Computed values

Q: What does hybrid DFT (HSE06) give for S replacing C neighboring vanadium replacing Si in 4H-SiC (space group P6_3mc, hexagonal) (4H polytype, charge +1, spin 1, on the quasi-cubic site of C and the quasi-cubic site of Si, about C3v symmetry, nucleus: C with 4 Si at 1.87 to 1.89 Å, 4.05 Å from the atom with the most spin, mean of 6 alike)?
A: The principal ¹³C hyperfine coupling constant of smallest magnitude is 2.33 MHz, the intermediate-magnitude principal value of the ¹³C hyperfine tensor is 2.47 MHz, the largest-magnitude principal value of the ¹³C hyperfine tensor is 3.86 MHz and the part of the ¹³C hyperfine constant a_iso due to core-electron spin polarization is -0.24 MHz.

Task: estimate the hybrid DFT (HSE06) result for a substitutional Au impurity in C (space group Fd-3m, cubic) (charge -2, spin 1/2, about Cs symmetry, nucleus: C with 4 C at 1.52 to 1.55 Å, 2.32 Å from the atom with the most spin).
Answer: principal ¹³C hyperfine coupling constant of smallest magnitude 26.2 MHz, intermediate-magnitude principal value of the ¹³C hyperfine tensor 26.4 MHz, largest-magnitude principal value of the ¹³C hyperfine tensor 34.2 MHz and part of the ¹³C hyperfine constant a_iso due to core-electron spin polarization -2.22 MHz